DFT results

With hybrid DFT (HSE06), we obtain for antifluorite potassium hexachlororhenate in Fm-3m (+3% uniaxial strain parallel to [001]) (remark: not the ground state) a calculated energy gap of 2.8 eV.
With MACE-MPA-0 (machine-learned potential), we obtain for CaO6I2 in C2/c an enthalpy of formation of -1.3 eV per atom. Experimentally, CaO6I2 (P21/c) has a formation enthalpy of -1002.5 kJ/mol (single crystal, 298 K).